Calculated properties

Calculations on tetragonal MoCaO4 in #125 with PBEsol (remark: doubtful: two programs disagree under PBEsol) yield an extinction coefficient at 193 nm of 0.878.
With r2SCAN, we obtain for cubic inverse perovskite Ca3GeO (pressurized to 4 GPa) (remark: doubtful: two programs disagree under PBEsol) an extinction coefficient at 193 nm of 1.586.
Calculations on orthorhombic Mg4SSe2Te in #40 with N12 yield an extinction coefficient at 193 nm of 1.911 and a long-wavelength refractive index (mean over directions) of 2.177.
Calculations on hexagonal RhPbO3 in #194 (fixed BaRhO3 cell) with r2SCAN (remark: doubtful) yield an extinction coefficient at 193 nm of 1.982.
With LDA, we obtain for tetragonal TlLi2AsS4 in #121 an extinction coefficient at 193 nm of 2.057.
With PBEsol, we obtain for orthorhombic ZnCd2Mg2Te5 in #44 an extinction coefficient at 193 nm of 2.364.
With r2SCAN, we obtain for cubic NbKO3 in #221 (+1% strain along the [001] axis, no transverse cell relaxation) (remark: doubtful: two programs disagree under PBEsol) an extinction coefficient at 193 nm of 0.452.
With PBEsol, we obtain for tetragonal PbCaTe2 in #123 an extinction coefficient at 193 nm of 1.959.
With PBEsol, we obtain for rhombohedral BiCs6SbSe6 in #160 an extinction coefficient at 193 nm of 1.505.
With PBEsol, we obtain for hexagonal CuCsSe in #194 an extinction coefficient at 193 nm of 1.515.
Calculations on cubic AgLaKFrCl6 in #216 with PBEsol yield an extinction coefficient at 193 nm of 1.267, a long-wavelength refractive index (mean over directions) of 1.793 and a birefringence (extraordinary less ordinary index) of 0.000.
With PBEsol, we obtain for tetragonal Al4InAs4Sb in #119 (pressurized to 8 GPa) (remark: doubtful) an extinction coefficient at 193 nm of 2.683.
Calculations on tetragonal CoFeSc4 in #123 with PBEsol (remark: doubtful) yield an extinction coefficient at 193 nm of 1.891.
With rev-vdW-DF2, we obtain for monoclinic Zr2SOH2Br2 in #6 an extinction coefficient at 193 nm of 1.930.
Calculations on tetragonal Ga2LiPSe2 in #119 with PBEsol yield an extinction coefficient at 193 nm of 2.586.
With rev-vdW-DF2, we obtain for tetragonal NaHTe in #129 an extinction coefficient at 193 nm of 1.788.
Calculations on hexagonal SnSi2 in #181 with PBEsol (remark: doubtful) yield an extinction coefficient at 193 nm of 2.406.
Calculations on rhombohedral Pb3MgS3Se in #160 with PBEsol yield an extinction coefficient at 193 nm of 1.680.
With PBEsol, we obtain for trigonal Cu2Mg2Ca3P4 in #164 an extinction coefficient at 193 nm of 2.247.
Calculations on tetragonal Bi2CuLiO2S2 in #115 with rev-vdW-DF2 yield an extinction coefficient at 193 nm of 2.121.
With AK13, we obtain for RbMgBiCl6 in P312 an extinction coefficient at 193 nm of 1.589, a long-wavelength refractive index (mean over directions) of 1.573 and a birefringence (extraordinary less ordinary index) of -0.111.
Calculations on monoclinic MoZnO4 in #13 with HSE06 (remark: doubtful: two programs disagree under PBEsol) yield an extinction coefficient at 193 nm of 1.444.
With PBEsol, we obtain for tetragonal Ba2GeO4 in #139 (remark: doubtful: two programs disagree under PBEsol) an extinction coefficient at 193 nm of 1.072.
With PBEsol, we obtain for tetragonal B4NPAs2 in #115 an extinction coefficient at 193 nm of 3.224.
With PBEsol, we obtain for RbAlS2 in P42/m an extinction coefficient at 193 nm of 1.228.
With r2SCAN, we obtain for hexagonal delafossite CuYO2 (biaxial ε_∥ = -4.5%, (0001) plane) (remark: doubtful: two programs disagree under PBEsol) an extinction coefficient at 193 nm of 0.705.
Calculations on orthorhombic ordered ZnSe0.125Te0.875 in #25 (+3.6% shear deformation between [100] and [001]) with HSE06 (remark: doubtful) yield an extinction coefficient at 193 nm of 2.234.
Calculations on LiZrPtGa in F-43m with PBEsol yield an extinction coefficient at 193 nm of 2.762, a long-wavelength refractive index (mean over directions) of 4.196 and a birefringence (extraordinary less ordinary index) of 0.000.
Calculations on La2AlGaO6 in R-3 with PBEsol yield an extinction coefficient at 193 nm of 0.815.
With AK13, we obtain for cubic InKFr2Cl6 in #225 an extinction coefficient at 193 nm of 0.000, a long-wavelength refractive index (mean over directions) of 1.525 and a birefringence (extraordinary less ordinary index) of 0.000.
Calculations on orthorhombic PbGeO3 in #59 with rev-vdW-DF2 yield an extinction coefficient at 193 nm of 1.328.
Calculations on LuSiO in R-3m with PBEsol yield an extinction coefficient at 193 nm of 1.920.